Computed values

[LAK on r2SCAN geometries] amorphous InGaZnO4 of low density (5.53 g/cm³), O atom (bonded to 1 In, 1 Ga and 2 Zn; 3.28 Å from the defect) at an O vacancy (charge 0; the missing O was bonded to 3 In; nearest metals In at 1.8 Å, In at 2.3 Å, In at 2.3 Å, Ga at 3.6 Å and Zn at 3.6 Å) (remark: such values missed their lab check; a learned potential made the glass; the sign means little, as η is near 1): C_Q (e²qQ/h) of ¹⁷O = 1.89 MHz